Co at the Σ27(115)[1$\bar{1}$0] STGB in fcc Cu, 1.00 nm² per solute atom by RPBE (remark: the same calculation in r2SCAN missed its lab check) → E$_{seg}$ at the most favorable segregation site, relative to a substitutional site in bulk Cu (negative if bound) 0.06 eV